Computed values

compound, space group, case, method, remark, result
N on O's site in a stack of monoclinic HfO2(010) between Mo(110) electrodes with 5.6 more O per nm², -, "1.7 Å from the electrode's outer plane at interface 1, at a site bonded to 2 Hf + 1 Mo, 9.4×10¹³ per cm²", LAK, one site in one model; not checked against measurements, "defect formation energy at the electrode Fermi level, referenced to N2 and O2 molecules 3.10 eV"
"aqueous conversion of [Ni(NH3)4(H2O)2]²⁺ (octahedral, triplet) to [Ni(NH3)4(H2O)]²⁺ (square pyramidal, triplet)", -, balanced by liquid water, PBE0-D3(BJ)/SMD//B3LYP-D4 with no outer waters, not checked against measurements, ΔG°(25 °C) 11.2 kJ mol⁻¹
diamond (carbon), -, "lattice vacancy (VC), net spin 0 μB at charge 0 and 1 μB at charge -1, in a metastable form at charge -1", HSE06, the spin is unsure; may be a broken-symmetry spin state; such values missed their lab check, "relaxation energy in charge state 0, from the equilibrium geometry of charge state -1 0.11 eV; Huang–Rhys factor for lattice relaxation after the charge-state change -1 → 0, evaluated in charge state 0 1.4; effective vibrational energy ħΩ of the charge 0 state along the 0/-1 configuration coordinate 82 meV; relaxation energy in charge state -1, from the equilibrium geometry of charge state 0 0.10 eV; Huang–Rhys factor for lattice relaxation after the charge-state change 0 → -1, evaluated in charge state -1 1.3; effective vibrational energy ħΩ of the charge -1 state along the 0/-1 configuration coordinate 78 meV"
RhBi2, P21/c, "r2SCAN structure, axes b < a < c", r2SCAN + Boltzmann transport with a constant mean free path, not checked against measurements, "three-axis-averaged transverse orbital Δρ/ρ(0) at Bℓ = 100 T nm (ℓ the mean free path) 2.7 %; three-axis-averaged transverse orbital Δρ/ρ(0) at Bℓ = 1000 T nm (ℓ the mean free path) 110 %; longitudinal orbital MR (three-axis average, field × mean free path = 100 T nm) 1.1 %; longitudinal orbital MR (three-axis average, field × mean free path = 1000 T nm) 20 %"
gaseous GaCl2(OH), -, name: dichloro(hydroxo)gallium, ωB97M-V without VV10//ωB97X-D3(BJ), -, permanent electric dipole moment 1.35 D
"S-substituted wurtzite ZnO(10-10) (3.0 O per nm² replaced, starting from the bare surface)", -, "reaction O(surface) + H2S(g) → S(surface) + H2O(g), 1.34 nm² cell", rev-vdW-DF2//r2SCAN+rVV10, not checked against measurements, "mean energy of reaction for building up this coverage from zero -1.14 eV; avg. reaction energy, initial coverage 1.5 nm⁻², final coverage as stated -1.13 eV"
"initially bare NiAl(110), after adsorbing 26.0 H per nm²", -, 0.92 nm² cell, r2SCAN+rVV10, "a rebuilt layer, which a real surface needn't reach", number of cleaved back bonds in the supercell 12
MnP-type NiSi(010) / C11b MoSi2(110) junction, -, "listed from the bottom up, matched at 5:8 surface cells, strained by up to 2.4%, each crystal's close-packed rows turned from the last one's by 2°", r2SCAN + Landauer transport, "this method missed its lab check on sharp joins of pure metals; an idealized interface; sensitive to the cell, as the crystal has few channels; a lower structure may exist", resistance-area product 14.3 fΩ m²; average reflected fraction of electrons incident from the lower NiSi crystal 90.9 %; mean R for electrons entering the interface from the upper MoSi2 54.8 %; specific Landauer conductance (per unit area) 0.05090 ×10¹⁵ S/m²